C16H11BrO [P21/c], at 3 GPa | HSE06+D3 (remark: doubtful) | mean electron mass 4.76 m_e
zirconium tin platinum sulfide ZrSnPtS6 [P3m1] | LAK | mean electron mass 0.66 m_e
ordered CaSe0.8Te0.2 [I4/m] | TASK (remark: doubtful) | mean electron mass 0.41 m_e
strontium copper oxide SrCu2O2 [I41/amd], +1.5% (100) biaxial strain | GGA-PBEsol | mean electron mass 0.29 m_e